First-principles data

1. AgAu₃Sb₄Te₄ (space group Cm): HSE06 hybrid DFT (remark: doubtful: it relaxed to a cell whose proportions differ from the given one's by over 8%) calculated band gap 0.0 eV
2. Y₂OBr₂ (space group C2/m), 2D sheet, 2 layers: r2SCAN+D3(BJ) mean NN distance 2.487 Å, thickness excluding van der Waals radii 16.62 Å, mean layer spacing 9.864 Å